PBEsol ΔSCF on r2SCAN+rVV10 geometries run on (10-10)-oriented AlN whose outermost Al atoms each carry one OH and whose outermost N atoms each carry one H, Cl atom (in Cl3Hf; bonded to Hf; one of 3 alike) of the adsorbed product of the step O-H* + HfCl4 → O-HfCl3* + HCl, adsorption density 1.08 nm⁻² (remark: its lab check passed, but had no case like this; the surface is metastable, as it has a lower form; the product may have lower forms) finished: Cl 2p3/2 XPS binding energy referred to the vacuum level of the surface before adsorption and calibrated to a single measured peak = 203.45 eV
LDA run on polar orthorhombic (Pca21) ZrO2 with Te on 12.5% of the cation sites, stress-free, one quasi-random Zr28Te4O64 cell, lowest unconstrained path found for polarization reversal in 32 formula units (remark: not checked against measurements) finished: ferroelectric switching barrier = 54.3 meV per formula unit